* CHCC* → CH* + C2* on W(110): optB88-vdW//rev-vdW-DF2 (remark: not checked against measurements) reaction energy (each species adsorbed separately) -1.28 eV